Simulation summary

We ran DFT (PBE) on GeSi9C2 (P3m1) and found that its density of states within about 0.4 eV of the Fermi level is 0.093 states/eV per atom.
When TaMo (Cmmm) (-0.8% biaxial strain in the (001) plane) is calculated with optB88-vdW, the volume is 16.7 Å³/atom.
We ran r2SCAN+D3(BJ) on AlB₃N₄ (C2/m) (under 2 GPa pressure) and found that its volume is 9.2 Å³/atom.
When strontium copper indium oxide (Sr₂Cu₃InO₇) (Pmmm) (under 2 GPa pressure) is calculated with DFT (r2SCAN), the density of states within about 0.4 eV of the Fermi level is 0.205 states/eV per atom.
When ordered Ga₀.₇₅Al₀.₂₅N (Cm) is calculated with PBE+D3(BJ), the energy relative to the Pm order with 38% unlike pairs is 0.504 meV/atom.
When niobium vanadium nitride (NbVN₂) (Pmmn) is calculated with DFT (PBE), the density of states within about 0.4 eV of the Fermi level is 0.305 states/eV per atom and the energy relative to the P-6m2 order is -25.81 meV/atom.
When InGaPAs (Cm) (-1.5% isotropic strain within the (001) plane) is calculated with PBEsol+D3, the volume is 23.6 Å³/atom.
We ran PET-OMAD-S (machine-learned potential) on Ga₄Al₂P₅As (Pmm2) (-0.5% uniaxial strain parallel to [010]) and found that its volume is 20.6 Å³/atom.
When tantalum niobium oxide (TaNbO₅) (Pmc2₁) (-1.5% isotropic strain within the (001) plane) is calculated with PBE0@PBE, the calculated smallest direct gap is 5.386 eV.
When intermetallic MnFe₃Pt₄ (I4/mmm) is calculated with PET-OMat-S (machine-learned potential) (remark: not the ground state), the lowest optical phonon at the zone centre (negative if imaginary) is 67.36 cm⁻¹.
We ran SCAN on ordered Sn₀.₃₇₅Si₀.₆₂₅ (Cmm2) (remark: doubtful: the gap is so narrow that the bands may be crossed or inverted) and found that its calculated smallest direct gap is 0.033 eV.
When MnP-type NiSi is calculated with DFT (PBEsol), the longest distance from Ni to its first shell of neighbours is 2.654 Å.